Calculated properties

* FeF2 [P42/mnm], uniaxial strain ∥ [110]: +1%: LDA (remark: not the ground state) density of states within about 0.2 eV of the Fermi level 0.548 states/eV per atom, spin polarisation near the Fermi level -100 %, largest spin moment on one atom 3.794 μB; vs experiment: unstrained FeF2 (P42/mnm): ordered moment 4 μB (for Fe, 23 K)
* TaTi2Al6 [C222], under an applied pressure of 5 GPa: r2SCAN density of states within about 0.2 eV of the Fermi level 0.991 states/eV per atom
* Cu3PAs [Cmme]: PBE density of states within about 0.2 eV of the Fermi level 0.539 states/eV per atom
* TiTaGe4 [F222], +0.5% biaxial strain in the (100) plane: PBE density of states within about 0.2 eV of the Fermi level 0.351 states/eV per atom, energy relative to the unstrained cell 0.684 meV/atom, mean in-plane stress, positive in tension 1.475 GPa